Simulation summary

- Sm₂Ru₂Sn(111̄) (space group C2/c): RPBE adsorption energy of atomic nitrogen at the GGA-RPBE level -0.73 eV
- Ba4Sc3TcO12 (space group P4/mmm): DFT-r2SCAN mass per unit volume 5.77 g/cm³, cohesion energy 6.11 eV atom⁻¹, DOS at the Fermi level 0.06 per eV per atom
- MgTi₃O₇ (space group P1̄): DFT-r2SCAN B_0 180 GPa
- Ac6WO12 (space group R-3): r2SCAN+rVV10 conduction-band effective mass 7.44 mₑ
- Mg₉Zn₂As₄Te₅ (space group R3̄m): r2SCAN+rVV10 mass per unit volume 4.67 g/cm³
- Pt₂CuB (space group Cmcm): DFT-r2SCAN E_form -0.26 eV atom⁻¹
- MoIn₂₆SnP₂₆(110) (space group F4̄3m): r2SCAN+rVV10 ionisation energy 5.16 eV
- NaF (space group Pm3̄m): r2SCAN+rVV10 net magnetization 0.00 Bohr magnetons per atom
- NaZr₂TaC₂O₂ (space group R3̄m): DFT-r2SCAN average volume per atom 12.2 Å^3/atom
- Ba2Sr4C9 (space group C2/m): DFT-r2SCAN B_0 60 GPa
- Hf₂TiGeO₈(001) (space group I4̄), against: Si: band alignment (HSE06, as a correction to r2SCAN+rVV10) CBO vs Si (HSE06, most stable facet) 0.61 eV, HSE06 hole injection barrier from silicon at the most stable surface 3.27 eV, lower of the electron and hole barrier heights from silicon calculated with HSE06 0.61 eV
- CaRuO4 (space group Pbcn): DFT-HSE06 computed electronic band gap 2.06 eV
- AgHf₃S₆ (space group P3̄1m): r2SCAN+rVV10 mass per unit volume 6.49 g/cm³, formation energy with respect to competing phases 67 meV per atom, cohesion energy 5.73 eV atom⁻¹, DOS at the Fermi level 0.30 per eV per atom
- LaAl₃Te₆(100) (space group I422): DFT-r2SCAN ionisation energy 5.43 eV
- SrPbSIF (space group P4/nmm): optB86b-vdW average volume per atom 28.2 Å^3/atom
- ZrSe₃ (space group P2₁/m): optB86b-vdW barrier height for layer gliding 2.02 meV/Å^2, sliding barrier ΔE_slide (larger value if there are two inequivalent gaps) 2.02 meV/Å^2